DFT results

When sodium replacing calcium (NaCa) in CaMgF4 (P4/mmm, #123) (substitution level 1/4) is calculated with PBE, the lattice parameter a is 3.673 Å, the unit-cell edge length c is 5.390 Å, the ⟨d⟩ from the doped site to its 8 NNs is 2.392 Å and the relative variation of the volume per atom is -0.458 %.
When the (110) surface of Nb3W (Fm-3m) (6.9 Å film) is calculated with PBE, the E_vac − EF is 4.6 eV.
We ran PET-OMAD-S (machine-learned potential) on a (11-20)-oriented surface of InGa2AlAs4 (R3m, #160) (6.2 Å thick film) and found that its surface energy is 0.6 J/m2.
When a (0 1 0)-oriented surface of GaAl2Sb3 (Imm2, #44) (19.8 Å thick film) is calculated with PBE, the ⟨dNN⟩ is 2.688 Å, the extent of the slab's atomic coordinates along the surface normal is 18.17 Å and the shortest interatomic contact is 2.666 Å.
When ScBi2FeO6 (R3, #146) is calculated with PBEsol (remark: not the ground state), the maximum spin magnetic moment on a single atom is 3.682 μB.
We ran PBE on Ga2PBi (R3m, #160) and found that its mean atomic volume is 27 Å³/atom.
We ran PBE on a (1 1 0)-oriented surface of HfNbCN (P4/mmm, #123) (6.7 Å thick film) and found that its E_vac − EF is 3.0 eV.
When a neutral Ni vacancy in Ni4Mn3Al (Im-3m) (32-atom cell, from the pure elements) is calculated with MACE-MPA-0 (machine-learned potential), the formation energy is 1.4 eV.
We ran r²SCAN on a (0 0 1)-oriented surface of rocksalt aluminum arsenide (Fm-3m, #225) (15.9 Å thick film) and found that its near-Fermi-level density of states (DOS, window half-width ≈ 0.2 eV) is 0.379 states/eV per atom.
We ran PBE on a neutral Sn-on-Se antisite in a sheet of Sn2SeS3 (36-atom cell) (remark: doubtful) and found that its ionization potential (IP) is 5.6 eV.
When a (1 1 0)-oriented surface of SrAg2 (Imma, #74) (8.2 Å thick film) is calculated with PBE+D3(BJ), the E_vac − EF is 3.2 eV.
When a neutral Se-on-S antisite (site 3 of 3) in WMoS3Se (P3m1) (24-atom cell, from the pure elements) is calculated with PBE (remark: doubtful: it includes the strain energy of another functional's geometry), the formation energy is 0.4 eV.
When a nanosheet of chromium triiodide (CrI3) is calculated with r²SCAN, the maximum spin magnetic moment on a single atom is 2.959 μB.
When a neutral O vacancy (next to 3 Be and 1 Mg) in BeMgO2 (P3m1) (36-atom cell) is calculated with HSE06@PBE, the calculated largest Eg near the Fermi energy is 3.588 eV and the calculated HOMO-LUMO energy gap ΔEHL is 2.590 eV.
When Ca3GeN (Pm-3m, #221) is calculated with LDA, the bulk modulus is 66 GPa.
When NiAl7 (I4/mmm, #139) is calculated with PBEsol, the near-Fermi-level density of states (DOS, window half-width ≈ 0.4 eV) is 0.347 states/eV per atom, the G_Hill is 55.52 GPa, the VRH Young's modulus is 140.6 GPa, the elastic tensor component C11 is 174.3 GPa, the elastic tensor component C12 is 68.56 GPa and the elastic tensor component C13 is 59.12 GPa.